Calculated properties

Formula	Space group	System	Method	Result
Ni₂Ge	P6₃/mmc, no. 194	gallium substitutional on nickel (11-fold site), 1 in 24	HSEsol	electronic DOS in a window of about ±0.4 eV centered on the Fermi energy 0.351 states/eV per atom
CaNi₄Ga₈	C2/m, no. 12	neutral gallium vacancy (10-fold site), 26-atom cell	r²SCAN	electronic DOS in a window of about ±0.4 eV centered on the Fermi energy 0.401 states/eV per atom
WMo₂Al	P4₂/mmc, no. 131	-	HSE06	electronic DOS in a window of about ±0.4 eV centered on the Fermi energy 0.358 states/eV per atom; shear modulus (VRH average) 142.7 GPa; Hill-averaged Young's modulus 361.3 GPa; elastic stiffness constant C11 495.4 GPa; elastic stiffness constant C12 146.9 GPa; elastic stiffness constant C13 126.4 GPa
Sc₄CSe₃	I4/mmm, no. 139	-	BEEF-vdW	electronic DOS in a window of about ±0.4 eV centered on the Fermi energy 0.457 states/eV per atom